When PbLa₂S₄ in I-42d, #122 is calculated with r2SCAN+rVV10, the volume is 24 Å³/atom.

When Ti₂ON in P4/mmm, #123 is calculated with DFT (r2SCAN), the volume is 10 Å³/atom.

When Al(SO₄)(OH) in C2/c, #15 is calculated with DFT (r2SCAN), the volume is 10 Å³/atom.

We ran DFT (r2SCAN) on FeRh₅Al₆ in Immm, #71 and found that its volume is 13 Å³/atom.

We ran DFT (r2SCAN) on Sc₆MoO₁₂ in R-3, #148 and found that its volume is 11 Å³/atom.

When CaYCu₄Si₄ in P4/mmm, #123 is calculated with DFT (r2SCAN), the volume is 16 Å³/atom.

When TiNi2 in I4/mmm is calculated with DFT (r2SCAN), the volume is 12 Å³/atom.

We ran vdW-DF-cx on Bi3InSe6 in R3m and found that its volume is 27 Å³/atom.